DFT results

Compound & Space group & System & Functional & Remark & Result \\
\hline
BaSrZr$_2$O$_6$ & Pmn2$_1$ & - & PBEsol0 & - & theoretical bandgap energy 5.7 eV \\
InAl$_2$GaAs$_3$Sb (010) & Cm & 6.2 Å thick film & PBE0@PBE & - & theoretical smallest direct gap 1.742 eV \\
SnSSe & P2$_1$/m & 2D sheet, 1-layer slab & r2SCAN+D3(BJ) & - & EA 5.2 eV \\
Ti$_3$AlC & R$\bar{3}$m & P substitutional on C, 1 out of 7 & DFT (PBEsol) & - & substitution energy E$_{sub}$ 1.5 eV \\
SrPtAs (11$\bar{2}$0) & P6$_3$/mmc & 4.3 Å thick film & DFT (r2SCAN) & doubtful & D(E) averaged from about 0.4 eV below to about 0.4 eV above E$_F$ 0.558 states/eV per atom \\
Ga3AsN2 & Cmc21 & (110) surface, 10.3 Å film & DFT (r2SCAN) & - & valence band maximum below the vacuum level 5.6 eV \\
LaYO3 & P3m1 & Ca substituting for Y, 25% Ca & DFT (PBEsol) & - & a 3.803 Å; c 5.891 Å; doped-site bond distance d$_{avg}$, averaged over the 4 nearest neighbours 2.295 Å; relative change in volume per atom 0.816 % \\
Sb$_2$SeTe$_2$ & - & neutral antisite Te on the Se sublattice in a sheet, relative to the pure elements, supercell of 35 atoms & DFT-LDA & - & E$_f$ 0.1 eV \\